Simulation summary

compound; system; method; remark; shortest C–Si bond length between adsorbate and surface [Å]; intra-adsorbate C–H bond length [Å]; d(C–C) in the adsorbate [Å]
C2H5 on Si-precovered (15.6 nm⁻²), Si-terminated NiSi2(111); A = 1.15 nm²; rev-vdW-DF2; "the surface itself rearranges; the layer rearranges into a lower form than its reference"; 1.90; 1.10; 1.53